Computed values

## hexagonal Ti$_2$Mn$_3$Ge (space group P6$_3$/mmc)
DFT (r2SCAN) results
average C$_{abs}$/V of a small sphere in water (λ = 400–700 nm): 12.4 μm² per μm³

## wolframite nickel tungsten oxide, temperature: 300
hybrid DFT (HSE06) results
relative weight of the four-phonon channel in the scattering of phonons that carry heat, from HSE06-based Boltzmann transport at 300 K: 3.8 %
phonon MFP at 50% of cumulative κ$_L$ at 300 K from the HSE06 Boltzmann transport equation: 30.4 nm

## monoclinic Ba$_3$SrMg$_2$Si$_4$O$_{14}$ (space group Cm), (11-1)-oriented surface
DFT (r2SCAN) results
E$_{surf}$: 0.96 J/m²

## tetragonal MgCdSe$_2$ (space group P-4m2)
Boltzmann equation in r²SCAN+rVV10 results
Wigner coherence term as a fraction of the total lattice thermal conductivity at 300 K (r2SCAN, Boltzmann transport): 0.95 %
max/min LTC anisotropy at 300 K (DFT-r2SCAN + BTE): 1.20
lowest principal lattice thermal conductivity at 300 K from the phonon Boltzmann equation with r2SCAN force constants: 6.01 W/(m·K)
⟨Γ/ω⟩ (phonon BTE, r2SCAN, 300 K): 1.24 %
κ$_l$,avg (300 K, phonon BTE, r2SCAN): 6.82 W/(m·K)
orientationally averaged lattice contribution to the thermal conductivity for a crystallite size of 20 nm at 300 K (vdW-corrected r2SCAN): 2.12 W/(m·K)

## tetragonal chromium(III) tantalate (space group I4$_1$md)
r²SCAN+rVV10, for one domain at 0 K results
absolute c-axis piezoelectric strain coefficient d$_{33}$: 1.1 pC/N

## monoclinic Zr$_2$SeS$_2$ (space group C2/m)
DFT (r2SCAN) results
B$_0$: 79 GPa

## monoclinic SbSe$_2$ (space group C2/m)
DFT (r2SCAN) results
electronic dielectric permittivity ε$_{el}$ (r2SCAN meta-GGA): 12.56

## rhombohedral Co$_{10}$Ge$_3$O$_{16}$ (space group R-3m), temperature: 300
Boltzmann equation in PET-OMat, on a structure that the potential relaxed and DFT didn't results
phonon ⟨Γ/ω⟩ at 300 K (MLIP, BTE): 2.58 %
proportion of lattice thermal conductivity due to interband phonon tunnelling at 300 K (Boltzmann transport, machine-learned interatomic potential): 8.10 %
four-phonon scattering fraction for heat-carrying phonons at 300 K (BTE, MLIP): 5.8 %
κ-weighted median phonon MFP (MLIP, BTE, 300 K): 66.0 nm

## monoclinic Al$_2$Si$_2$O$_7$ (space group P2$_1$/c)
DFT (r2SCAN) results
ρ$_{calc}$: 3.22 g cm⁻³
formation energy ΔE$_{cp}$ relative to the most competing phases: 37 meV/atom
E$_{coh}$: 6.43 eV/atom
experiment: Al2Si2O7 (metakaolinite): density = 2.6 g/cm³ (298 K)

## monoclinic RbCO$_2$N$_4$ (space group C2/c), (11-2)-oriented surface
DFT (r2SCAN) results
E$_{surf}$: 0.15 J/m²

## cubic HgZn$_3$Se$_4$ (space group P-43m)
HSE06 with spin-orbit coupling results
calculated bandgap: 1.52 eV

## tetragonal Ca$_2$HfO$_4$ (space group P4$_2$/ncm), (111)-oriented surface
DFT (r2SCAN) results
E$_{surf}$: 1.15 J/m²

## triclinic Na$_2$Ni$_3$O$_5$ (space group P-1)
r²SCAN+U results
ρ$_{calc}$: 5.24 g cm⁻³
formation energy ΔE$_{cp}$ relative to the most competing phases: 11 meV/atom

## orthorhombic Sc$_5$Si$_2$Bi$_2$ (space group Cmce)
DFT (r2SCAN) results
B$_0$: 73 GPa

## trigonal Ga$_2$TeS (space group P3m1), (0001)-oriented surface
r²SCAN+rVV10 results
E$_{surf}$: 0.08 J/m²

## orthorhombic HfNiP (space group Pnma)
DFT (r2SCAN) results
ΔE$_f$: -1.12 eV/atom